First-principles data

Hf4PtPd (P4/mmm) was studied in HSE06 hybrid DFT, where its density of states within about 0.2 eV of the Fermi level equals 0.448 states/eV per atom.

Within vdW-DF, ordered Hf0.5Zr0.5STe (P-3m1, no. 164) ((0001) in-plane biaxial strain of +1.5%) (remark: doubtful) is found to have an energy relative to the unstrained cell of 4.337 meV/atom.

Within r2SCAN meta-GGA, BiPtTe (Pmn21, no. 31) (remark: without LO-TO splitting) is found to have a highest zone-center phonon of 159 cm-1.

Within PET-OMat-S+D3(BJ) (machine-learned potential), InGaS2 (R3m) (remark: without LO-TO splitting) is found to have a highest zone-center phonon of 330 cm-1.